* O vacancy near the interface of SiO2 with the polar basal-plane faces of 4H-SiC, model 3, 0.8 Å from interface 1 on the amorphous SiO2 side, Si-face (0001) 4H-SiC/SiO2 interface: TASK (remark: one site in one model; one charge is only metastable; the carrier is trapped on other atoms nearby; the same calculation in HSE06 missed its lab check) position of the 0/-1 charge transition level relative to the valence-band maximum of 4H-SiC 3.30 eV